First-principles data

HSE gives a Hf substitutional on In next to a Mg substitutional on In in bixbyite In2O3 (charge +1, spin 1/2, on the In site with 6 O at a mean 2.18 Å and the In site with 6 O at a mean 2.19 Å, about C1 symmetry, nucleus: In with 5 O at 2.09 to 2.19 Å, 2.58 Å from the atom with the most spin) (remark: the isotropic part lacks core polarization) an A_iso(¹¹⁵In) of -215 MHz and an axial hyperfine parameter b for indium-115 (with A∥ = a + 2b) of 1.70 MHz. rev-vdW-DF2 gives CH3O adsorbed on Mo(321) with an I precoverage of 6.3 nm⁻² (periodic surface cell of 1.11 square nanometres) (remark: this method missed its lab check on clean surfaces) a ΔEf (vs. CH4(g), H2O(g), H2(g)) of -0.17 eV and a coverage-induced change in adsorption energy from the clean surface (positive if weaker) of 0.66 eV.